Calculated properties

(0001)-oriented α-Al2O3 with its surface hydroxylated to 15.3 bridging OH per nm², surface O atom (bonded to 2 Al, and to Ga of the adsorbate; accepting an H bond from O; level with the adsorbate-free surface's top heavy atom) beside the adsorbed product of the step O-H* + GaEt3 → O-GaEt2* + C2H6, adsorbed at an areal density of 0.73/nm²
functional: PBEsol ΔSCF on r²SCAN+rVV10 geometries
remark: its lab check passed, but had no case like this; the product may have lower forms
E_B(O 1s) (adsorbate-free surface E_vac = 0, calibrated to one experimental line): 533.77 eV
O 1s binding energy shift relative to the substrate peak: -0.57 eV